Q: What does r2SCAN give for the copper mercury sulfide Cu$_{2}$HgS$_{2}$ in C2/m?
A: The V/N is 19 Å³ per atom.

Task: estimate the vdW-DF-cx result for the lead actinium iodide PbAc$_{2}$I$_{2}$ in P$\bar{3}$m1.
Answer: crystal density 7.00 g/cm3

Q: What does r²SCAN+rVV10 give for the mercury cadmium bromide HgCd$_{2}$Br$_{6}$ in R$\bar{3}$m?
A: The V/N is 29 Å³ per atom.

Task: estimate the r²SCAN+rVV10 result for HfO(TeO$_{3}$) in P2$_{1}$/c.
Answer: calculated electronic band gap 4.0 eV

Q: What does our DFT code (PBEsol) give for MoS2: monolayer MoS2 with 3 H added and 1 S removed, structure d2e68c?
A: The energy change from the start is -0.85 eV.

Task: estimate the VASP (PBEsol) result for GaAs doped to 10^19.3 cm⁻³ with zinc, grown at 400 °C in 10^−3 bar of hydrogen with the anion chemical potential a fraction 0.45 of the way from the anion-poor to the anion-rich limit, and subsequently annealed at 350 °C.
Answer: log₁₀ of the hole density in cm⁻³ 19.30, acceptor energy level 0.0212 eV and thermodynamic supersaturation -0.228 eV

Q: What does r2SCAN give for the magnesium beryllium silicide MgBeSi in P4/nmm?
A: The crystal density is 2.28 g/cm3, the cohesion energy is 3.39 eV/atom and the DOS at E$_{F}$ is 0.182 per eV per atom.

Task: estimate the r²SCAN+rVV10 result for Ti$_{5}$Te$_{2}$S$_{2}$ in C2/m.
Answer: crystal density 5.51 g/cm3, energy relative to the most stable decomposition products 36 meV per atom, cohesion energy 5.10 eV/atom and DOS at E$_{F}$ 0.44 per eV per atom

Task: estimate the PBE-1/2 result for the rubidium lanthanum selenide RbLaSe$_{2}$ in R$\bar{3}$m.
Answer: PBE-1/2 band gap 3.86 eV

Task: estimate the HSE06 result for Hf$_{2}$PON in P3m1.
Answer: calculated minimum direct energy gap 1.92 eV

Q: What does r²SCAN+rVV10 give for Sr(H$_{2}$PO$_{2}$)$_{2}$ in C2/c?
A: The ΔH$_{f}$ is -1.7 eV/atom.

Task: estimate the r2SCAN result for a (10$\bar{1}$1) slab of α-Ti.
Answer: electron work function 4.0 eV
In experiments on Ti (P63/mmc), the work function is 4.33 eV (approximate).